Simulation summary

formula	case	theory	remark	transition-state energy (relative to the separated reactants) [eV]	reaction energy (from the separated reactants to the adsorbed products) [eV]
amorphous MoO3 with 4.1 OH per nm² (a model of molybdenum's native oxide), carrying the product of O-H* + MoO2(acac)2 → O-MoO2(acac)* + Hacac	reaction MoO2(acac)* + H2 → MoHO(OH)(acac)*, surface cell area 1.46 nm²	HSE06-D3(BJ)//r²SCAN+rVV10	not checked against measurements; one patch of a glass that a learned potential made; the precursor's own reaction is doubtful	1.60	0.47